When Ba₂O₆TiZr [Pmm2, No. 25] (biaxially strained by -1.5% in the (001) plane) is calculated with PBE, the energy relative to the unstrained cell is 6.337 meV/atom and the mean in-plane stress, positive in tension is -4.525 GPa.
When In2AlSb3 [P3m1] is calculated with PBE (remark: doubtful: the gap is so narrow that the bands may be crossed or inverted), the calculated smallest direct gap is 0.097 eV.
We ran HSE06@PBE on a sheet of CdTeMoO6 (+0.5% biaxial strain in its plane) and found that its electron affinity is 4.04 eV.
We ran PBE+D3(BJ) on WMoO4 [P-6m2] (-3% biaxial strain in the (0001) plane) and found that its strain normal to the (0001) plane is 1.023 %.
We ran PBEsol on cuprite (Cu₂O) (biaxially strained by +2.4% in the (111) plane) and found that its lattice constant a is 4.254 Å, its density is 6.191 g/cm³, its mean distance to the nearest neighbour is 1.842 Å, its shortest distance from O to its first shell of neighbours is 1.839 Å, its longest distance from O to its first shell of neighbours is 1.846 Å and its strain normal to the (111) plane is -4.561 %. In experiments on unstrained Cu2O (Cu2O type, Pn-3m), the density is 6.1 g/cm³ (293 K, X-ray density). In experiments on unstrained Cu2O (Pn-3m), a = 4.25 Å.
When AuCrO₂ [C2/m, No. 12] is calculated with PET-OMat-S (machine-learned potential) (remark: doubtful: it relaxed to a cell whose proportions differ from the given one's by over 8%), the shear modulus (Hill average) is 55.18 GPa, the Young's modulus (Hill average) is 147.7 GPa, the Poisson's ratio (Hill average) is 0.338, the longitudinal speed of sound in a polycrystal is 4.941 km/s, the transverse speed of sound in a polycrystal is 2.442 km/s and the elastic Debye temperature is 350.7 K.
We ran PBEsol on Si [C2/m, No. 12] and found that its calculated band gap is 0.19 eV. As measured, Si (phase not stated) has a band gap of 1.17 eV (minimum gap).
When CoAg2Al [R-3m] is calculated with LDA, the density of states within about 0.2 eV of the Fermi level is 0.829 states/eV per atom, the mean Fermi velocity is 3.191 10⁵ m/s, the spin polarisation near the Fermi level is -60.74 % and the largest spin moment on one atom is 1.690 μB.
We ran r2SCAN+SOC on AsGa₂InSb₂ [P3m1, No. 156] and found that its calculated band gap is 0.00 eV.
We ran r2SCAN on Bi₂CaMg₂ [P-3m1, No. 164] (+1.5% uniaxial deformation along [0001]) and found that its lowest optical phonon at the zone centre (negative if imaginary) is 57.84 cm⁻¹.
We ran HSEsol on GeI₆Na₂Sr [P4/mmm, No. 123] (under 1.5 GPa pressure) and found that its calculated smallest direct gap is 1.524 eV.
We ran LDA on cubic Laves phase Ir₂La (+2.4% uniaxial deformation along [110]) and found that its density of states within about 0.2 eV of the Fermi level is 0.580 states/eV per atom.